α-cristobalite SiO2(101) with 4.9 Si-H per nm², etch step (*O)3SiH + HCl(g) → (*O)2SiHCl + *OH (HCl breaking the Si-O back bond), 1.63 nm² cell / r2SCAN+rVV10 (remark: this method missed its lab check on barriers) / activation barrier relative to the adsorbed reactants: 1.33 eV / transition-state energy minus the sum of the isolated reactant energies: 1.06 eV / reverse activation energy: 0.38 eV / overall E_a (max. rise from any state to a later state): 1.33 eV
H scission step BHOC(CH₃)(CHC(CH₃)(O))* → BOC(CH₃)(CHC(CH₃)(O))* + H* on the (0001) facet of Ru / RPBE//rev-vdW-DF2 / activation energy (E_a) relative to the adsorbed reactant state: 0.38 eV
amorphous In-Ga-Zn oxide (In:Ga:Zn = 4:2:3), Ga atom (neighbours O at 1.82, 1.84 and 1.86 Å; nearest metal Zn at 2.81 Å; 1.65 Å from the defect) with the most spin in its sphere at an O vacancy (charge +1; the missing O was bonded to 1 In, 1 Ga and 1 Zn; nearest metals Ga at 1.7 Å, In at 2.0 Å, Zn at 2.3 Å, In at 3.2 Å and Zn at 3.4 Å) / LAK on r2SCAN geometries (remark: not checked against measurements; a learned potential made the glass; the isotropic part lacks core polarization; this form is never the stable one in HSE06) / A_iso(⁶⁹Ga): 1121 MHz / smallest-magnitude principal component of the ⁶⁹Ga HFC tensor: 1055 MHz / ⁶⁹Ga HFC tensor principal value of intermediate magnitude: 1058 MHz / largest-magnitude ⁶⁹Ga A-tensor principal component: 1251 MHz
InGaZnO₄ in the amorphous phase, In atom (bonded to 5 O; 2.85 Å from the defect) at interstitial H (charge -1; as a hydroxyl; nearest metals Zn at 2.4 Å, Zn at 2.6 Å, In at 2.8 Å, In at 2.8 Å and In at 2.9 Å) / r2SCAN meta-GGA (remark: such values missed their lab check, which had only other elements; a learned potential made the glass; it may ionize in a larger cell; metals trap two of the electrons, and in HSE06 such forms are almost never as stable as charge +1) / ¹¹⁵In nuclear quadrupole coupling constant (C_Q): -277 MHz / η_Q: 0.81
Ir self-adatom on fcc Ir(110), larger 160-site slab cell, bulk-terminated surface / DFT (PBEsol) (remark: not checked against measurements) / E_form vs. bulk: 0.75 eV
gas-phase reaction Ru(thd)3 → Ru(thd)2 + thd, thd: 2,2,6,6-tetramethyl-3,5-heptanedionato / PBE0-D3(BJ) (remark: not checked against measurements) / bond dissociation energy at 298 K (as an enthalpy): 331.1 kJ mol⁻¹ / reaction entropy at 298 K and 1 bar: 249 J/(mol K)
MoO(OH)Br₂* + H* → MoOBr₂* + H₂O* step on the (110) surface of Mo / rev-vdW-DF2 (remark: this method puts whole depositions too far uphill) / reaction energy with each species adsorbed separately: 1.42 eV
Pt-site Mo in free-standing 1T-PtSe₂ single layer / HSE06 hybrid DFT (remark: a hybrid suits the metal reservoir poorly; not checked against measurements) / formation energy when neutral (from bcc Mo and fcc Pt): 0.81 eV
polar o-Hf₀.₅Zr₀.₅O₂ with 3.12% of the cations replaced by Mg and 1.56% of the O sites left vacant as compensation, (001)-oriented film at 0% biaxial strain, single Zr₁₆Hf₁₅MgO₆₃ special quasirandom structure, lowest unconstrained polarization-switching path found for 32 formula units / HSE06 on r2SCAN+rVV10 geometries (remark: not checked against measurements; the path passes a structure below both polar states) / energy barrier to polarisation reversal, ΔE_b: 34.4 meV per formula unit
Si(100)-2×1 saturated with one OH and one H per dimer (OH groups aligned on one side of the row), band of the symmetric C-H stretch of CH3 bonded to N (3 modes per cell) at the reacting site after the step O-H* + Hf(NEtMe)4 → O-Hf(NEtMe)3* + HNEtMe, 1.2 nm² surface cell / r2SCAN+rVV10 (remark: not checked against measurements; this method's intensities are noisy on Si and Ge, and weak ones by twofold or more; the product may have lower forms) / infrared intensity per cell for polarization perpendicular to the surface: 100 km/mol
N₂O adsorbed on the clean Cu(111) surface, non-dissociative adsorption, θ = 1.14 nm⁻² / r2SCAN+rVV10 (remark: at best metastable, as a reacted form is lower in r2SCAN+rVV10) / energy cost of deforming the surface to its adsorbed geometry: 0.00 eV / ΔE_def of the adsorbate: 0.00 eV / interaction energy (E_int) of the distorted fragments, adsorbate and surface: -0.23 eV / E_c^nl contribution to E_ads: -0.15 eV / adsorption ΔZPE: 0.00 eV / ω_max of the adsorbate (harmonic): 2318 1/cm
RuO4 adsorbed on β-Si3N4(0001) with 6.0 OH and 6.0 NH per nm², coverage 0.67 per nm², intact / r2SCAN+rVV10 (remark: the surface is metastable, as it has a lower form) / energy cost of deforming the surface to its adsorbed geometry: 0.02 eV / ΔE_def of the adsorbate: 0.00 eV / interaction energy (E_int) of the distorted fragments, adsorbate and surface: -0.51 eV / E_c^nl contribution to E_ads: -0.27 eV / adsorption ΔZPE: 0.02 eV / ω_max of the adsorbate (harmonic): 989 1/cm
polar o-Hf₀.₅Zr₀.₅O₂ with 6.25% of the cations replaced by La and 1.56% of the O sites left vacant as compensation, (001) layer strained biaxially by -2%, random alloy modelled by a single Hf₁₅Zr₁₅La₂O₆₃ SQS, no domain walls, long axis as 1 and polarization direction as 3, fluorite taken as the nonpolar reference / r2SCAN meta-GGA (remark: not checked against measurements; functionals disagree widely) / piezoelectric tensor component e33: -0.63 C/m2
otherwise H-covered 4H-SiC(0001), reaction SiHCl(g) → SiHCl* (addition to dangling bonds; one Si atom bonds to the bare site) at a bare Si atom, a neighbouring Si bears H, 0.98 nm² cell / r2SCAN+rVV10 / Si–Si distance for the bond formed in the reaction, in the product: 2.38 Å
isolated slab with 8 metal-atom layers built from bulk P42/nmc HfO₂ in the (100) orientation, orientation given in the axes of a 3.6 × 3.6 × 5.2 Å cell, both faces clean / HSE06 on r2SCAN+rVV10 geometries (remark: not checked against measurements; the film left that phase as it relaxed, and what it became depends on the search; the k-mesh can miss a band edge) / ionisation energy I (mean of top and bottom faces): 6.65 eV / electron affinity averaged over both surfaces: 1.33 eV / calculated E_gap (counting any surface states): 5.31 eV
SiFCH3 adsorbed on Si-terminated tetragonal MoSi2(112) / rev-vdW-DF2 / d_min(Si_ads-Si_surf): 2.29 Å / shortest Si–Mo bond length between adsorbate and surface: 2.57 Å / C–H bond length in the adsorbate: 1.10 Å / C–Si bond length in the adsorbate: 1.87 Å / Si–F bond length in the adsorbate: 1.63 Å
amorphous TiO₂ film surface with an areal OH density of 4.1/nm², inhibitor layer of butanethiol (bound by BuSH + OH* → C4H9S* + H2O), in-plane cell area 1.46 nm², areal density of 0.7 molecules/nm² / r2SCAN+rVV10 (remark: one patch of a glass that a learned potential made) / mean S–Ti bond distance between adsorbate and surface: 2.30 Å / mean Bader charge of the largest adsorbed fragment of a molecule: -0.40 e / supercell dipole moment change from the uninhibited surface, positive when the positive end points to the vacuum: -0.08 e Å
α-aluminum oxide, carbon incorporated on the oxygen sublattice, charge +3, spin 1/2, about C1 symmetry, nucleus: O with 4 Al at 1.85 to 1.97 Å, 2.52 Å from the atom with the most spin / r2SCAN on HSE06 geometries / ¹⁷O C_Q: 2.66 MHz / local spin population from Voronoi analysis: 0.046 electrons
HfO₂ (polar orthorhombic, Pca2_1) with Ce on 6.25% of cation sites, dopants filling adjacent cation planes in turn, the planes perpendicular to the orthorhombic c axis of the polar phase, Hf₃₀Ce₂O₆₄ cell at zero stress, coherent polarization reversal in which polar layers become spacers and vice versa / DFT (PBEsol) (remark: not checked against measurements; another path to the same state is lower) / energy barrier to polarisation reversal, ΔE_b: 80.9 meV per formula unit
the reaction hfac* → CF3C(O)CC(CF3)O* + H* on Al-terminated θ-CuAl2(001), hfac: hexafluoroacetylacetonate / harmonic transition-state theory on r2SCAN+rVV10//rev-vdW-DF2 (remark: the same calculation in rev-vdW-DF2 missed its lab check on barriers; the surface itself rearranges; the saddle has no imaginary mode on a rigid slab; a much lower path may exist) / 200 °C forward rate constant, log10(k/s⁻¹): -7.8 / 300 °C forward rate constant, log10(k/s⁻¹): -4.1 / 400 °C forward rate constant, log10(k/s⁻¹): -1.5
orthorhombic Hf0.5Zr0.5O2 between W(001) electrodes, O atom (bonded to 1 W at 1.96 Å and 2 Zr at 2.07 to 2.14 Å; 1.9 Å into the orthorhombic Hf0.5Zr0.5O2 from the electrode's outer plane that the polarization points away from) in a stack / PBEsol ΔSCF on r2SCAN geometries (remark: atoms' shifts narrowly missed their lab check; one small model of the interface; the shift's zero is unsure by a few tenths of an eV) / O 1s binding energy shift with respect to the average peak position in orthorhombic Hf₀.₅Zr₀.₅O₂ at 3–5.5 Å from the metal: -0.33 eV / initial-state part of the O 1s shift (relative to the mean line 3 to 5.5 Å from the metal in the orthorhombic Hf0.5Zr0.5O2): 0.13 eV / final-state (screening) part of the O 1s shift (relative to the mean line 3 to 5.5 Å from the metal in the orthorhombic Hf0.5Zr0.5O2): -0.46 eV
gas-phase reaction [BCl2(OH)]2 → 2 BCl2(OH) / ωB97M(2)//PBE0-D3(BJ) (remark: not checked against measurements; the dimer is a loose pair) / dissociation enthalpy at 298 K: 21.7 kJ mol⁻¹
reaction Co(tmeda)Cl2(g) + Si3H8(g) → CoSi2(s) + tmeda(g) + SiCl2(g) + 4 H2(g), tmeda: tetramethylethylenediamine / ωB97M-V with measured sublimation enthalpies and rev-vdW-DF2's formation energy of the solid (remark: this method missed its lab check) / heat of reaction at 298 K (ΔH): -0.85 eV
amorphous gallium-zinc oxide (2:1 Ga:Zn), Zn atom (bonded to 4 O; 2.86 Å from the defect) at an O vacancy (charge +2; the missing O was bonded to 1 Ga and 2 Zn; nearest metals Ga at 1.9 Å, Zn at 2.9 Å, Ga at 2.9 Å, Zn at 3.0 Å and Zn at 3.1 Å) / HSE06 on r2SCAN geometries (remark: such values missed their lab check; a learned potential made the glass) / ⁶⁷Zn quadrupole coupling constant (C_Q): -29.4 MHz
amorphous indium-zinc oxide (5:1 In:Zn), O atom (neighbours In at 2.04 Å (which has 5 O), In at 2.05 Å (5 O), In at 2.09 Å (4 O); 2.63 Å from the defect) at interstitial H (charge -1; as H on metal; nearest metals In at 1.9 Å, In at 2.3 Å, Zn at 2.6 Å, Zn at 2.9 Å and In at 3.2 Å) / HSE06 on r2SCAN geometries (remark: such values missed their lab check; a learned potential made the glass; usually not the lowest form at this charge) / NQCC C_Q for ¹⁷O: 5.39 MHz / η_Q: 0.16
electron ionization of gaseous SrF with loss of a neutral fluorine atom to leave Sr⁺ + 2e⁻ / PBE0-D3(BJ)//ωB97X-D3(BJ) (remark: not checked against measurements) / 0 K thermochemical threshold energy: 11.15 eV
W (tungsten) (Im3̄m), H bound to a monovacancy, hydrogen with 5 W in its first coordination shell / PBEsol on rescaled r2SCAN geometries / interstitial H–vacancy binding energy without zero-point correction (positive = attractive): 1.25 eV
N₂H₄ adsorbed on the clean NiAl(110) surface, non-dissociative adsorption, θ = 1.08 nm⁻² / r2SCAN+rVV10 / shortest bond from adsorbate N to surface Al: 2.06 Å / largest Δr(N–N) upon adsorption: 0.031 Å / largest N-H bond length change, adsorbed minus free molecule: 0.012 Å
amorphous indium-zinc oxide (1:1 In:Zn), In atom (bonded to 6 O; 2.81 Å from the defect) at interstitial H (charge -1; as a hydroxyl; nearest metals In at 2.3 Å, In at 2.7 Å, Zn at 2.8 Å, In at 2.8 Å and Zn at 3.0 Å) / r2SCAN meta-GGA (remark: not checked against measurements; a learned potential made the glass; it may ionize in a larger cell; metals trap two of the electrons, and in HSE06 such forms are almost never as stable as charge +1; includes a lasting rearrangement of the glass; without the cell's charged background, about 0.2 eV higher per unit of positive charge; with the core hole its sign may differ) / ΔE_B(In 1s, initial state) with respect to the pristine-film In average: 0.03 eV / initial-state In 1s core-level binding energy shift relative to the same atom in the defect-free structure: 0.14 eV
3-layer MoS₂ slab with the stacking sequence AbA-CaC-AbA, stacking order: bottom → top, anions: uppercase / r2SCAN+rVV10 / separation of the closest atomic planes of layers 1 and 2 (numbered bottom to top): 3.105 Å / separation of the closest atomic planes of layers 2 and 3 (numbered bottom to top): 3.105 Å
a-InGaZnO (In:Ga:Zn = 1:2:1), Ga atom (bonded to 4 O; 3.34 Å from the defect) at an O vacancy (charge +2; the missing O was bonded to 1 In and 2 Ga; nearest metals In at 1.8 Å, Ga at 2.1 Å, Ga at 2.9 Å, Zn at 3.2 Å and Ga at 3.3 Å) / r2SCAN meta-GGA (remark: not checked against measurements; a learned potential made the glass; without the cell's charged background, about 0.2 eV higher per unit of positive charge; with the core hole its sign may differ) / ΔE_B(Ga 1s, initial state) with respect to the pristine-film Ga average: 0.61 eV / initial-state Ga 1s core-level binding energy shift relative to the same atom in the defect-free structure: 0.51 eV
adsorbate-free Si(001)-(2×1) strained biaxially by +1.5% in the surface plane, reaction Te (adatom) + Si (top layer) → Te (top layer) + Si (adatom) (an adatom's exchange into the top layer), 2.44 nm² supercell / rev-vdW-DF2//r2SCAN+rVV10 (remark: not checked against measurements; a bare dimer is flat rather than buckled in some state; on this stretched face a flat dimer may be lower) / reaction energy (ΔE_rxn): 0.72 eV / best-site reaction energy to the product, among the sites sampled: 0.39 eV